{"formula": "Y₃LuGaB₃", "sg": "Cm, no. 8", "xc": "r²SCAN", "electronic density of states near the Fermi level (within about 0.4 eV) [states/eV per atom]": 0.602, "highest Γ-point phonon frequency of the simulation cell [cm⁻¹]": 644.5}
{"formula": "ScTi", "sg": "P-3m1", "case": "4 + 4 superlattice", "xc": "HSE06", "electronic density of states near the Fermi level (within about 0.4 eV) [states/eV per atom]": 0.651, "spin polarisation near the Fermi level [%]": -12.82, "maximum spin magnetic moment on a single atom [μ_B]": 0.607}